(100) Ir$_{2}$CoNi surface in I$\bar{4}$m2, #119, thickness t = 5.4 Å
functional: DFT-PBEsol
electron work function: 5.32 eV

(110) BaZnIn$_{4}$ surface in Cmcm, #63, thickness t = 9.0 Å
functional: HSE12s
electron work function: 3.22 eV